First-principles data

| compound | system | functional | remark | core-level Ge 3d5/2 binding energy (from the vacuum level of the adsorbate-free surface, calibrated to one measured line) [eV] | core-level Ge 3d5/2 binding-energy shift (relative to the substrate's own line) [eV] | initial-state part of the Ge 3d5/2 shift (relative to the substrate's own line) [eV] | final-state (screening) part of the Ge 3d5/2 shift (relative to the substrate's own line) [eV] |
|---|---|---|---|---|---|---|---|
| bare Ge(100), with buckled dimers (p(2×2)) | surface Ge atom (bonded to 3 Ge, and to Cl of the adsorbate; 0.7 Å below the adsorbate-free surface's top heavy atom) beside intact adsorbed TaCl5, coverage 0.78 per nm² | r²SCAN ΔSCF on r²SCAN+rVV10 geometries | its lab check passed, but had no case like this; a 3p hole stands in for the 3d one | 34.18 | 0.38 | 0.30 | 0.08 |